First-principles data

Formula & Case & Functional & Remark & Result \\
\hline
bare Ru(0001) slab & reaction Hf(OtBu)4 → C16H35HfO4* + H* (by C-H scission; Hf(OtBu)4 = tetrakis(tert-butoxo)hafnium) at a full inhibitor layer of trimethoxy(propyl)silane (bound by Si(nPr)(OMe)3 → SiC6H15O3* + ½ H2; 1.9 per nm²), less one molecule per cell,, 1.57 nm² cell, gas at 10 Pa & transition-state theory on optB88-vdW//r2SCAN+rVV10 & not checked against measurements; with estimated vibrations & Arrhenius parameter Ea for the rate constant from the adsorbed state at 250 °C 0.59 eV; log10[k(250 °C)/s⁻¹] for the adsorbed precursor state reacting 5.6; log10 of the reverse rate constant in s⁻¹ at 250 °C 5.9; log10 of the probability of reaction per gas-surface collision at 250 °C -1.5 \\
a-Si3N4 with 4.3 NH2/nm² and 4.3 NH/nm² & reaction N-H* + Hf(NMe2)4 → N-Hf(NMe2)3* + HNMe2 (Hf(NMe2)4 = tetrakis(dimethylamido)hafnium) at a full inhibitor layer of HCOOH (bound by HCOOH + NH2* → CHO2* + NH3; 4.3 per nm²), 1.16 nm² cell, gas at 10 Pa & transition-state theory on r2SCAN+rVV10 & not checked against measurements; an unconfirmed saddle; its edge-sharing tetrahedra may be unusually reactive; one patch of a glass that a learned potential made; the slab has a lower form; with estimated vibrations & Arrhenius parameter Ea for the rate constant from the adsorbed state at 250 °C 0.65 eV; base-10 logarithm of the Arrhenius A factor for reaction from the adsorbed precursor state in s⁻¹ at 250 °C 13.1; log10[k(250 °C)/s⁻¹] for the adsorbed precursor state reacting 6.9; log10 of the reverse rate constant in s⁻¹ at 250 °C 7.7; log10 of the probability of reaction per gas-surface collision at 250 °C -5.0 \\
a-SiO2 (4.1 OH/nm²) & reaction [C4H11O2Si]* + Ru(tmm)(CO)3 → [C4H11O2Si]Ru(tmm)(CO)2* + CO (Ru(tmm)(CO)3 = tricarbonyl(trimethylenemethane)ruthenium) at a full inhibitor layer of butyltrihydroxysilane (bound by Si(nBu)(OH)3 + H* → SiC4H11O2* + H2O; 2.8 per nm²), 1.45 nm² cell, gas at 10 Pa & transition-state theory on ωB97M-V//r2SCAN+rVV10 & not checked against measurements; an unconfirmed saddle; one patch of a glass that a learned potential made; the slab has a lower form; with estimated vibrations & Arrhenius parameter Ea for the rate constant from the adsorbed state at 250 °C 1.54 eV; log10[k(250 °C)/s⁻¹] for the adsorbed precursor state reacting -2.9; log10 of the reverse rate constant in s⁻¹ at 250 °C 7.7; log10 of the probability of reaction per gas-surface collision at 250 °C -14.2 \\
bare W(110) slab & reaction HfCp(NMe2)3 → C11H22HfN3* + H* (by C-H scission; HfCp(NMe2)3 = (cyclopentadienyl)tris(dimethylamido)hafnium) at a full inhibitor layer of ethanethiol (bound by EtSH → C2H5S* + ½ H2; 6.1 per nm²), less one molecule per cell,, 1.48 nm² cell, gas at 10 Pa & transition-state theory on rev-vdW-DF2//r2SCAN+rVV10 & not checked against measurements; with estimated vibrations & Arrhenius parameter Ea for the rate constant from the adsorbed state at 250 °C 0.69 eV; log10[k(250 °C)/s⁻¹] for the adsorbed precursor state reacting 1.6; log10 of the probability of reaction per gas-surface collision at 250 °C -15.4 \\
bare Mo(110) slab & reaction MoO2Cl2 → MoOCl2* + O* at a full inhibitor layer of 1-hexyne (bound by BuCCH → C6H9* + ½ H2; 5.9 per nm²), 1.54 nm² cell, gas at 10 Pa & transition-state theory on rev-vdW-DF2//r2SCAN+rVV10 & not checked against measurements; from a constrained structure, not a true saddle; the inhibitors move aside, over an unknown barrier; the top may be a constrained point on the way into the layer; with estimated vibrations & Arrhenius parameter Ea for the rate constant from the adsorbed state at 400 °C 2.81 eV; log10[k(400 °C)/s⁻¹] for the adsorbed precursor state reacting -8.9; log10 of the reverse rate constant in s⁻¹ at 400 °C -12.6; log10 of the probability of reaction per gas-surface collision at 400 °C -23.5 \\
a-Ta2O5 (4.7 OH/nm²) & reaction O-H* + Ru(C6H6)(chd) → O-Ru(C6H6)(chd·H)* (Ru(C6H6)(chd) = (benzene)(1,3-cyclohexadiene)ruthenium), 1.27 nm² cell, gas at 10 Pa & transition-state theory on ωB97M-V//r2SCAN+rVV10 & r2SCAN+rVV10 missed its lab check on sticking probabilities; a lower path may exist; one patch of a glass that a learned potential made; the slab has a lower form & Arrhenius parameter Ea for the rate constant from the adsorbed state at 250 °C 0.61 eV; log10[k(250 °C)/s⁻¹] for the adsorbed precursor state reacting 6.6; log10 of the gross forward rate per site in s⁻¹ at 250 °C, not corrected for the reverse reaction 4.0 \\
clean (100)-oriented TiN surface & reaction [C5H9O2]* + Ru(EtCp)2 → EtCp* + [C5H9O2]Ru(EtCp)* (Ru(EtCp)2 = bis(ethylcyclopentadienyl)ruthenium) at a full inhibitor layer of pivalic acid (bound by tBuCOOH → C5H9O2* + ½ H2; 3.9 per nm²), less one molecule per cell,, 1.78 nm² cell, gas at 10 Pa & transition-state theory on rev-vdW-DF2//r2SCAN+rVV10 & not checked against measurements; a lower path may exist; a structure isn't fully relaxed; from a constrained structure, not a true saddle; its electronic state is in doubt; with estimated vibrations & Arrhenius parameter Ea for the rate constant from the adsorbed state at 250 °C 7.45 eV; log10[k(250 °C)/s⁻¹] for the adsorbed precursor state reacting -58.3 \\
amorphous HfO2 with 6.7 OH per nm² & reaction [CH3O3S]* + HfCp(NMe2)3 → NMe2* + [CH3O3S]Hf(C5H5)(NMe2)2* (HfCp(NMe2)3 = (cyclopentadienyl)tris(dimethylamido)hafnium) at a full inhibitor layer of methanesulfonic acid (bound by MeSO3H + OH* → CH3SO3* + H2O; 4.2 per nm²), 1.19 nm² cell, gas at 10 Pa & transition-state theory on ωB97M-V//r2SCAN+rVV10 & not checked against measurements; from a constrained structure, not a true saddle; one patch of a glass that a learned potential made; with estimated vibrations & Arrhenius parameter Ea for the rate constant from the adsorbed state at 250 °C 1.97 eV; log10[k(250 °C)/s⁻¹] for the adsorbed precursor state reacting -10.9; log10 of the gross forward rate per site in s⁻¹ at 250 °C, not corrected for the reverse reaction -18.4 \\
a-Al2O3 (7.2 OH/nm²) & reaction [C2H3O2]* + Mo(cht)(CO)3 → [C2H3O2]Mo(cht)(CO)2* + CO (Mo(cht)(CO)3 = tricarbonyl(cycloheptatriene)molybdenum) at a full inhibitor layer of acetic acid (bound by AcOH + OH* → C2H3O2* + H2O; 5.4 per nm²), 1.11 nm² cell, gas at 10 Pa & transition-state theory on r2SCAN+rVV10 & not checked against measurements; an unconfirmed saddle; one patch of a glass that a learned potential made; the reference layer relaxed to a lower form; the slab has a lower form; with estimated vibrations & Arrhenius parameter Ea for the rate constant from the adsorbed state at 250 °C 1.70 eV; base-10 logarithm of the Arrhenius A factor for reaction from the adsorbed precursor state in s⁻¹ at 250 °C 13.4; log10[k(250 °C)/s⁻¹] for the adsorbed precursor state reacting -3.0; log10 of the reverse rate constant in s⁻¹ at 250 °C 8.7; log10 of the probability of reaction per gas-surface collision at 250 °C -14.9 \\
bare Cu(111) slab & reaction Ru(EtCp)2 → C14H17Ru* + H* (by C-H scission; Ru(EtCp)2 = bis(ethylcyclopentadienyl)ruthenium) at a full inhibitor layer of benzotriazole (bound by benzotriazole → C6H4N3* + ½ H2; 4.7 per nm²), less one molecule per cell,, 1.48 nm² cell, gas at 10 Pa & transition-state theory on r2SCAN+rVV10 & not checked against measurements; the inhibitors move aside, over an unknown barrier; with estimated vibrations & Arrhenius parameter Ea for the rate constant from the adsorbed state at 250 °C 2.47 eV; base-10 logarithm of the Arrhenius A factor for reaction from the adsorbed precursor state in s⁻¹ at 250 °C 13.9; log10[k(250 °C)/s⁻¹] for the adsorbed precursor state reacting -10.0; log10 of the reverse rate constant in s⁻¹ at 250 °C 8.0; log10 of the probability of reaction per gas-surface collision at 250 °C -22.7 \\
Si0.5Ge0.5(100), with OH on each dimer's Si and H on its Ge, on alternate sides of the row & reaction OH* + aniline → NHPh* + H2O, 1.22 nm² cell, gas at 10 Pa & transition-state theory on HSE06-D3(BJ)//r2SCAN+rVV10 & r2SCAN+rVV10 missed its lab check on sticking probabilities; one random arrangement of the alloy; with estimated vibrations & Arrhenius parameter Ea for the rate constant from the adsorbed state at 250 °C 1.54 eV; log10[k(250 °C)/s⁻¹] for the adsorbed precursor state reacting -2.8; log10 of the reverse rate constant in s⁻¹ at 250 °C -0.4; log10 of the probability of reaction per gas-surface collision at 250 °C -13.5 \\
Si(100)-(2×1):H with one H per dimer atom & reaction Si-H* + butanal → Si-(butanal·H)*, 1.18 nm² cell, gas at 10 Pa & transition-state theory on ωB97M-V//r2SCAN+rVV10 & r2SCAN+rVV10 missed its lab check on sticking probabilities & Arrhenius parameter Ea for the rate constant from the adsorbed state at 250 °C 1.30 eV; log10[k(250 °C)/s⁻¹] for the adsorbed precursor state reacting -0.9; log10 of the reverse rate constant in s⁻¹ at 250 °C -11.9; log10 of the probability of reaction per gas-surface collision at 250 °C -14.0 \\